With PBEsol, we obtain for Mg2PbGeSb4 [I-4, No. 82] an average volume per atom of 33.5 A^3/atom. With BLYP, we obtain for WRuIr2 [Cmcm, No. 63] (remark: doubtful: it includes the strain energy of another functional's geometry) a formation energy of -0.25 eV/atom.